Computed values

compound  symmetry  system  theory  work function [eV]
Hf<sub>3</sub>Si<sub>2</sub> (310)  P4/mbm  -  DFT (PBEsol)  4.00
Fe2Ni  Cmcm  (001) surface  DFT (r2SCAN)  4.55